When the Σ3 (111) symmetric tilt grain boundary about the [1-10] axis in CsCl-type NiAl, with Mn substituting for Al (3.52 at/nm² of solute) is calculated with r²SCAN, the shortest Mn-Ni distance is 2.63 Å, the shortest Mn-Al distance is 2.89 Å, the Bader charge of the Mn solute is 0.67 e, the expansion normal to the boundary, relative to the clean one is 0.01 Å and the magnetic moment of the Mn solute is 3.84 μB.